{"formula": "SiO2 film on Si3N4", "case": "N atom (bonded to 3 Si at 1.71 to 1.78 Å; 3.2 Å from the defect's centre; 0.8 Å into the amorphous SiO2 from the interface) at an N vacancy with added Cl (charge 0; 1.9 Å into the amorphous SiO2 from the interface) in a stack", "xc": "HSE06 ΔSCF", "remark": "atoms' shifts narrowly missed their lab check; one small model of the interface; atoms move off their sites; includes this model's interface dipole", "core-level shift (CLS) of N 1s from its mean binding energy inside the pristine (defect-free) amorphous Si3N4 [eV]": 1.62}
{"formula": "AlN(0001), with three F for every four top Al atoms, after replacing 6.0 N per nm² by 3 F each", "case": "reaction N(surface) + 3/2 F2(g) → 3 F(surface) + 1/2 N2(g), 1.00 nm² cell", "xc": "rev-vdW-DF2//r2SCAN+rVV10", "remark": "not checked against measurements; a rebuilt layer, which a real surface needn't reach; the polar slab has an unscreened field", "average reaction energy from zero to this coverage [eV]": -11.17}
{"formula": "aqueous AlCl2(H2O)-NH2 + H3PO4 reaction (Al–N cleavage, AlN cluster model)", "case": "3 additional explicit water molecules, 1 M etchant, pathway in which the metal first binds the incoming group", "xc": "r2SCAN-D4/SMD//B3LYP-D4", "remark": "this method missed its lab check; includes the metal's uptake of water; the metal may hold too few waters", "ΔG of the product complex vs. separated reactants (25 °C) [kJ mol⁻¹]": -57.3}
{"formula": "substrate-free film of 10 cation layers cut parallel to (0001) from a wurtzite-type ZnO crystal (P63mc)", "case": "2×2 lateral supercell (A = 36 Å²), F⁻ anions added on the positive polar face and H⁺ cations on the negative one, 2 per face", "xc": "r2SCAN+rVV10", "remark": "not checked against measurements", "ECN of cation layer 1 from the P+ surface": 4.3, "ECN of cation layer 2 from the P+ surface": 4.0, "ECN of cation layer 3 from the P+ surface": 4.0, "ECN of cation layer 4 from the P+ surface": 4.0, "ECN of cation layer 5 from the P+ surface": 4.0, "ECN of cation layer 6 from the P+ surface": 4.0}
{"formula": "bilayer of GaSe-type Ga2SeTe (Se-Ga-Ga-Te from the bottom) midway between AbbA BaaB and AbbA CbbC stacking", "case": "stacking order: bottom → top, anions: uppercase", "xc": "rev-vdW-DF2", "remark": "not checked against measurements", "electrostatic potential of the top vacuum region relative to the bottom one [mV]": 673.4}
{"formula": "the aqueous oxidation of the Ge-Ge bond of GeH(GeH3)(OH)-GeH3 (a cluster model of germanium) by H2SO5", "case": "3 further explicit waters, etchant at 1 mol/L, its parts already together, multistep oxidation", "xc": "ωB97M-V/C-PCM//B3LYP-D4", "remark": "this method missed its lab check; B3LYP-D4 and ωB97M-V disagree, so the saddle may be misplaced; probably too high, as this functional overestimates saddles with a long O-O bond; ωB97M-V's barriers for Ge and SiGe are far above those from measured etch rates", "Gibbs energy of activation at 25 °C taken as the largest increase from the reactants or any preceding minimum [kJ mol⁻¹]": 116.2, "per-bond log10 TST rate (rate in s⁻¹) for 1 M preassociated etchant at T = 25 °C": -7.6}
{"formula": "bare bixbyite In2O3(111)", "case": "recoil ejection of In from the surface, kick 25° from the outward normal at a random open azimuth to the In atom with 5 In-O bonds to the surface, 0.87 Å below the highest atom, 1.78 nm² cell at 0 K", "xc": "r2SCAN molecular dynamics", "remark": "not checked against measurements; it probably comes clear as an ion, and the cost of making it neutral is counted; a weaker kick sends it skimming sideways, and might free it in the end; from the kinematics of one elastic head-on hit from behind, so not a sputtering threshold", "incident He ion energy Ei at which T_max reaches the recoil threshold [eV]": 130, "incident Ne ion energy Ei at which T_max reaches the recoil threshold [eV]": 33.2, "incident Ar ion energy Ei at which T_max reaches the recoil threshold [eV]": 22.0, "incident Kr ion energy Ei at which T_max reaches the recoil threshold [eV]": 17.3, "incident Xe ion energy Ei at which T_max reaches the recoil threshold [eV]": 16.9, "minimum incident electron energy to transfer the threshold recoil energy [keV]": 568}
{"formula": "MgAl2O4 spinel", "sg": "Fd-3m", "case": "Si on Al's site", "xc": "r2SCAN with HSE06 band edges", "remark": "a further charge may be stable; this method missed its lab check", "q_max (stable charge states) [e]": 1, "lower limit of the stable charge states [e]": 0.00}
{"formula": "amorphous In-Zn oxide (In:Zn = 5:1)", "case": "O atom (bonded to 3 In; 2.41 Å from the defect) at interstitial H (charge -1; as a hydroxyl; nearest metals In at 2.6 Å, In at 3.0 Å, In at 3.0 Å, In at 3.3 Å and In at 3.3 Å)", "xc": "r2SCAN", "remark": "such values missed their lab check; a learned potential made the glass; the structure isn't a minimum in HSE06; it may ionize in a larger cell; metals trap two of the electrons, and in HSE06 such forms are almost never as stable as charge +1; includes a lasting rearrangement of the glass", "¹⁷O C_Q [MHz]": 3.73, "electric field gradient asymmetry parameter": 0.55}
{"formula": "Pt", "sg": "Fm-3m", "case": "Ga substituting for Pt at the unstable stacking fault for 1/6[11-2] slip on (111)", "xc": "r2SCAN", "Bader charge of Ga at the site nearest the fault plane [e]": 1.01, "nearest-neighbour distance of Ga at the site closest to the fault plane [Å]": 2.718, "QTAIM charge of Ga at a site remote from the fault [e]": 1.03, "shortest interatomic distance to Ga at a site far from the fault [Å]": 2.745, "relaxation volume far from the fault [Å^3]": -1.4}
{"formula": "Nb5 cluster on Mo(110)", "case": "most stable 3D or vertical isomer", "xc": "r2SCAN+rVV10", "shortest intracluster Nb–Nb distance [Å]": 2.42, "shortest distance to a surface Mo atom [Å]": 2.43, "sum of the Bader charges of the cluster atoms [e]": 1.07, "cluster net spin magnetic moment from Hirshfeld analysis [μB]": 0.0, "adhesion energy of the cluster to the support, without cluster relaxation energy (positive = attractive) [eV]": 18.61}
{"formula": "Cu", "sg": "Fm-3m", "case": "atomic boron adsorbed on the (100) surface, (9 -1 1) stepped surface, unreconstructed, step direction [011], terrace width 11.4 Å, one B every 7.6 Å along the step, B at the step bonding to 2 edge Cu, 2 terrace Cu and 1 Cu below the surface", "xc": "r2SCAN+rVV10 on rescaled PBEsol geometries", "remark": "not checked against measurements", "ΔE vs. lowest-energy terrace site [eV]": 0.09}